crystal, space group, system, theory, result
Zn2BeS3, No. 44, under an applied pressure of 6 GPa, r2SCAN, longest Be–neighbour distance in the first coordination sphere 2.116 Å; relative change in volume ΔV/V0 -6.084 %
orthorhombic beryllium silicon nitride, -, -, r2SCAN, longest Be–neighbour distance in the first coordination sphere 1.780 Å
BeCdSSe, No. 31, (001)-plane biaxial strain: +1.6%, r2SCAN, longest Be–neighbour distance in the first coordination sphere 2.342 Å; relative change in the (001) interplanar spacing -1.114 %
ZnBeTe2, No. 31, +1.2% uniaxial deformation along [001], r2SCAN, longest Be–neighbour distance in the first coordination sphere 2.498 Å; average strain perpendicular to the loading direction -0.372 %